DFT results

ZrTa2W in No. 123
functional: PET-OMat-S (machine-learned potential)
formation energy from the elements: 0.04 eV atom⁻¹

CdPbGe2P4 in I-4
functional: PBEsol
formation energy from the elements: 0.08 eV atom⁻¹